Al [Fm-3m], random substitution of aluminum by titanium, 5.8 per 100 lattice sites
functional: LDA on PBEsol geometries
N(E_F): 0.45 states/(eV atom)

CoSi2 [Fm-3m], randomly placed Pd atoms on Co sites, 2.9 per 100 lattice sites, or 9% of the Co sites
functional: r2SCAN on PBEsol geometries
N(E_F): 0.28 states/(eV atom)